Simulation summary

[r2SCAN+rVV10] orthorhombic (Pca2_1) Hf₀.₅Zr₀.₅O₂(001) ferroelectric capacitor with Ta-terminated TaN(111) electrodes at zero bias, 8 cation planes across the film, ordered alloy, misfit taken up by straining the rock-salt TaN, abrupt single-domain approximation, P measured from cubic fluorite, 1/2 H inserted per terminal cation at the top interface, downward polarization (remark: not checked against measurements; an electrode reconstructed in the reference capacitor): Φn(top interface) − Φn(stoichiometric top interface) = -0.11 eV
[r²SCAN] GaSb (gallium(III) antimonide), Hᵢ defect, charge +1, C3v symmetry, local vibrational mode: the 2nd highest of 2, a bend or wag of H across its bonds to Sb and Ga, 2-fold degenerate (remark: less sure, as it changed much with one k-point): proportion of the vibrational mode's kinetic energy localised on the hydrogen of the defect = 0.93
[G0W0@ωB97X-D3(BJ)//ωB97X-D3(BJ)] gaseous LuCl, name: lutetium monochloride (remark: not checked against measurements): electron binding energy of occupied level 1, numbered downward from the highest with degenerate levels taken together = 7.1 eV, electron binding energy of occupied level 2, numbered downward from the highest with degenerate levels taken together = 11.6 eV, electron binding energy of occupied level 3, numbered downward from the highest with degenerate levels taken together = 12.5 eV, electron binding energy of occupied level 4, numbered downward from the highest with degenerate levels taken together = 17.7 eV, electron binding energy of occupied level 5, numbered downward from the highest with degenerate levels taken together = 23.9 eV, electron binding energy of occupied level 6, numbered downward from the highest with degenerate levels taken together = 37.6 eV
[GGA-PBEsol] cubic (zinc-blende) ZnS(110) with H₂S adsorbed two-thirds molecularly and one-third dissociatively as SH and H, at one molecule per surface Zn site, band of the S-H stretch of hydrogen-bonded SH2 bonded to Zn (the lower in wavenumber of 2 such; one mode per cell) at the reacting site after the step S-H* + MoO2Cl2 → S-MoO2Cl* + HCl, computational cell 1.2 nm² in area (remark: not checked against measurements; the product may have lower forms): infrared band strength per cell for out-of-plane polarisation = 10 km/mol
[r²SCAN] Sn substituting for Si at the (113) twin boundary in C54 TiSi₂, solute coverage 1.4 nm⁻², axes a < b < c (remark: not checked against measurements): segregation energy relative to the equivalent site in bulk TiSi₂ (negative if bound), most stable site = -1.06 eV
[HSE] 4H-SiC (space group P63mc), P on Si's site next to interstitial N, in its lowest form at each charge (remark: the pair may not be bound; not checked against measurements): lowest eigenvalue of the elastic dipole tensor in charge state +2, with the Fermi level at the VBM (positive for lattice expansion) = 1.6 eV, elastic dipole P_mid (intermediate eigenvalue, positive for outward expansion of the crystal), charge +2, EF = VBM = 7.5 eV, largest eigenvalue of the defect force-dipole tensor at charge +2, with the Fermi level at the valence band edge (positive when the defect expands the lattice) = 26.2 eV
[ωB97M-V//ωB97X-D3(BJ)] gas-phase dissociation MnCp(CO)(SMe2)⁻ (in loosely held pieces) → Mn(CO)(SMe2)⁻ (rearranged) + Cp (remark: not checked against measurements; a ground state's spin is unsure; spin-contaminated): D(0 K) = 0.75 eV
[RPBE//rev-vdW-DF2] reaction HfH(NH2)(Cp)* → Hf(NH2)(Cp)* + H* on Hf/N-terminated HfN(100): forward barrier Ea,fwd, referenced to the adsorbed reactant = 1.01 eV
[GGA-PBEsol] SiO₂(101) (α-cristobalite, 4.9 single silanols/nm²), band of the O-H stretch of OH bonded to Si (one mode per cell) at the reacting site after the step O-Ru(C5H5)* + H2O → O-Ru(OH)* + CpH (earlier: RuCp2 binds at O-H and loses Cp as CpH), computational cell 1.6 nm² in area (remark: the product may have lower forms): mean bond length ⟨r⟩ of the stretching bonds = 0.973 Å
[r2SCAN+rVV10] AlMe2(OiPr) adsorbed on bare θ-TaN(0001), ending in Ta, undissociated, 1.12 molecules/nm² (remark: the surface is metastable, as it has a lower form; at best metastable, as a reacted form is lower in r2SCAN+rVV10): net atoms-in-molecules (Bader) charge on the adsorbate = -0.63 e, adsorption-induced work function change = -1.18 eV
[HSE] extra O atom at an interstitial site near the amorphous HfO₂/amorphous InGaZn₄O₇ interface, depth of 0.1 Å in amorphous HfO₂ from interface 2, 1 O neighbor(s) in charge state +2, 2 Hf and 1 In neighbor(s) in charge state -2 (remark: one site in one model; a metastable level; the defect moves or rebonds away from this site; not converged with the cell's size; this method missed its lab check): +1/-2 CTL referenced to the VBM of amorphous InGaZn₄O₇ = 1.74 eV
[r2SCAN molecular dynamics] initially bare β-Si3N4(10-10), then modified (2 N replaced by 3 O: 3.0 per nm²), recoil ejection of Si from the surface, kick along the outward normal to the Si atom, which has 1 Si-N and 3 Si-O bonds to the surface and lies 1.04 Å below the highest atom, 1.32 nm² cell at 0 K (remark: not checked against measurements; it probably has to squeeze past another atom; from the kinematics of one elastic head-on hit from behind, so not a sputtering threshold): kinematic minimum of the He ion energy for producing the threshold recoil = 48.5 eV, kinematic minimum of the Ne ion energy for producing the threshold recoil = 21.8 eV, kinematic minimum of the Ar ion energy for producing the threshold recoil = 21.9 eV, kinematic minimum of the Kr ion energy for producing the threshold recoil = 28.2 eV, kinematic minimum of the Xe ion energy for producing the threshold recoil = 36.5 eV, electron energy Ee required to produce the threshold recoil in a head-on elastic collision = 223 keV